First-principles data

CeCu2SiGe in I4mm / PBE (remark: doubtful) / near-Fermi-level density of states (DOS, window half-width ≈ 0.2 eV): 1.161 states/eV per atom / spin polarization near the Fermi level: 63.75 %
rock-salt TaC / PBE / near-Fermi-level density of states (DOS, window half-width ≈ 0.2 eV): 0.318 states/eV per atom / avg. Fermi velocity v_F: 9.534 10⁵ m/s